- hydroxylated monoclinic ZrO2(-111), with 4.5 bridging OH per nm², surface Zr atom (bonded to 6 O, and to O of the adsorbate; 1.6 Å below the adsorbate-free surface's top heavy atom) beside reacted tBuCOOH (split into C5H9O2 (on Zr) and H (on O)), coverage 0.75 per nm²: HSE06 ΔSCF on r2SCAN+rVV10 geometries (remark: its lab check passed, but had no case like this; other products may be lower; less sure for a transition metal in a compound) Zr 3d5/2 binding energy shift relative to the substrate peak -0.02 eV